{"compound": "wurtzite AlN", "space_group": "P63mc", "system": "P on N's site, charge +3, spin 1/2, about C1 symmetry, nucleus: Al with 3 N at 1.83 to 1.86 Å and 1 P at 2.49 Å, 2.49 Å from the atom with the most spin", "method": "HSE06 hybrid DFT", "remark": "a lower, rearranged state exists", "²⁷Al CQ [MHz]": 20.8, "η_EFG": 0.23, "∫(ρ↑ − ρ↓) dV over the atom's Voronoi cell [electrons]": 0.054, "local p-channel spin population (PAW-sphere projection) [electrons]": 0.013, "Nd↑ − Nd↓ in the atom's PAW sphere [electrons]": 0.008}
{"compound": "theta-Al2O3", "space_group": "C2/m", "system": "N on O's site, charge 0, spin 1/2, on the O site with 3 Al at a mean 1.79 Å, about Cs symmetry, nucleus: Al with 5 O at 1.88 to 2.02 Å and 1 N at 1.91 Å, 1.91 Å from the atom with the most spin", "method": "DD-PBE0 on HSE06 geometries", "²⁷Al CQ [MHz]": -7.28, "∫(ρ↑ − ρ↓) dV over the atom's Voronoi cell [electrons]": -0.002}